r2SCAN+rVV10 run on Fm-3m Al (110)/Fddd Sc2Se3 (001) (remark: this method failed a lab check: work of separation) finished: interface separation energy = 0.788 J/m2